DFT results

NbCd3 (Pm-3m), on the lattice of NbIr3 by HISS -> D(E) averaged from about 0.2 eV below to about 0.2 eV above E_F 0.246 states/eV per atom, mean magnitude of the group velocity on the Fermi surface 7.224 10⁵ m/s
Ga₄AlN₄P (R3m, rhombohedral) by PBEsol -> D(E) averaged from about 0.2 eV below to about 0.2 eV above E_F 0.069 states/eV per atom
YPdP (P6₃/mmc, hexagonal), under biaxial strain of +3% in the (0001) plane by HSE06 (remark: doubtful: the k-mesh, or the interpolation on it, may be too coarse) -> D(E) averaged from about 0.2 eV below to about 0.2 eV above E_F 0.278 states/eV per atom
MgNbI₄ (R3̄m, rhombohedral), in the MgVI₄ lattice by PBEsol+SOC -> D(E) averaged from about 0.2 eV below to about 0.2 eV above E_F 0.626 states/eV per atom
CaCo₂SiSb (I4mm, tetragonal), under biaxial strain of -2.4% in the (001) plane by HSE06 -> D(E) averaged from about 0.2 eV below to about 0.2 eV above E_F 0.238 states/eV per atom, ΔE vs. the undeformed cell 12.55 meV/atom, average in-plane stress (tensile positive) -5.225 GPa
PdPtAgGa (I4/mmm), +2% biaxial strain in the (001) plane, other dimensions held by vdW-DF-cx -> D(E) averaged from about 0.2 eV below to about 0.2 eV above E_F 0.300 states/eV per atom
Mo6PtRh (Pm-3) by SCAN+rVV10 (remark: doubtful) -> D(E) averaged from about 0.2 eV below to about 0.2 eV above E_F 1.015 states/eV per atom
V₂Mo₃ (R3̄m, rhombohedral) by r²SCAN+SOC -> D(E) averaged from about 0.2 eV below to about 0.2 eV above E_F 0.583 states/eV per atom
CaVNiAs₂ (I4̄m2, tetragonal) by PBEsol+SOC -> D(E) averaged from about 0.2 eV below to about 0.2 eV above E_F 0.545 states/eV per atom, largest local spin magnetic moment μ_spin 1.008 μB, largest orbital moment magnitude on any atom 0.011 μB
CrNbC₂ (Pmm2, orthorhombic) by LDA (VWN) -> D(E) averaged from about 0.2 eV below to about 0.2 eV above E_F 0.798 states/eV per atom, mean magnitude of the group velocity on the Fermi surface 2.599 10⁵ m/s
Nb₅Si (Cmmm, orthorhombic) by r2SCAN -> D(E) averaged from about 0.2 eV below to about 0.2 eV above E_F 0.747 states/eV per atom, isotropically averaged Drude plasma energy 3.718 eV, directionally averaged resistivity–mean free path product 13.96 10⁻¹⁶ Ω m²
Ir₃In₂Al (P4/mmm, tetragonal), under biaxial strain of +3.6% in the (001) plane by LDA -> D(E) averaged from about 0.2 eV below to about 0.2 eV above E_F 0.350 states/eV per atom
Hf2TaC3 (I4/mmm) by r²SCAN+SOC -> D(E) averaged from about 0.2 eV below to about 0.2 eV above E_F 0.198 states/eV per atom
NbWC (P3m1, trigonal) by r2SCAN -> D(E) averaged from about 0.2 eV below to about 0.2 eV above E_F 0.350 states/eV per atom, mean magnitude of the group velocity on the Fermi surface 6.589 10⁵ m/s, isotropically averaged Drude plasma energy 5.757 eV, ab-plane unscreened plasma frequency 5.538 eV, Drude plasma frequency for light polarized along c 6.171 eV, directionally averaged resistivity–mean free path product 10.67 10⁻¹⁶ Ω m²
Pt2Mo-type MoNi₂, (001) biaxial strain, ε_∥ = -4.5%, ε_⊥ = 0 by r²SCAN+rVV10 -> D(E) averaged from about 0.2 eV below to about 0.2 eV above E_F 0.580 states/eV per atom, mean magnitude of the group velocity on the Fermi surface 4.321 10⁵ m/s, ΔE vs. the undeformed cell 103.0 meV/atom, average in-plane stress (tensile positive) -34.37 GPa
Cs₂NaWF₆ (Fm3̄m, cubic) by PBEsol -> D(E) averaged from about 0.2 eV below to about 0.2 eV above E_F 1.608 states/eV per atom, elastic tensor component C11 66.97 GPa, elastic tensor component C12 27.30 GPa, elastic tensor component C44 0.23 GPa
Y₃AsTe₂ (P3̄m1, trigonal) by PBEsol -> D(E) averaged from about 0.2 eV below to about 0.2 eV above E_F 0.453 states/eV per atom, G_Hill 38.25 GPa, Hill Young's modulus E_H 97.47 GPa, elastic tensor component C11 122.7 GPa, elastic tensor component C12 35.69 GPa, elastic tensor component C13 58.07 GPa
ZrVIr (Imma, orthorhombic) by BEEF-vdW -> D(E) averaged from about 0.2 eV below to about 0.2 eV above E_F 0.790 states/eV per atom
BaAuGe (P6̄m2, hexagonal) by SCAN -> D(E) averaged from about 0.2 eV below to about 0.2 eV above E_F 0.808 states/eV per atom, mean magnitude of the group velocity on the Fermi surface 3.717 10⁵ m/s
Nb5Hf (C2/m), -1.5% uniaxial strain along [100], other dimensions held by r²SCAN+SOC -> D(E) averaged from about 0.2 eV below to about 0.2 eV above E_F 1.394 states/eV per atom
BaGeO (R-3m), on the lattice of BaGeF by HSE06 -> D(E) averaged from about 0.2 eV below to about 0.2 eV above E_F 0.175 states/eV per atom
Mg₄RhAg (P4/mmm, tetragonal), P = 1.5 GPa by HISS+SOC -> D(E) averaged from about 0.2 eV below to about 0.2 eV above E_F 0.214 states/eV per atom
Fe₂RuZn₃ (P4/mmm, tetragonal), in the Fe₂RuAl₃ lattice by AM05 -> D(E) averaged from about 0.2 eV below to about 0.2 eV above E_F 0.891 states/eV per atom, electron spin polarization in an energy window around E_F -52.98 %, largest local spin magnetic moment μ_spin 2.171 μB
Cr₂Ta₂C₃ (C2/m, monoclinic), (010) biaxial strain, ε_∥ = +3%, ε_⊥ = 0 by MS-PBEl -> D(E) averaged from about 0.2 eV below to about 0.2 eV above E_F 0.489 states/eV per atom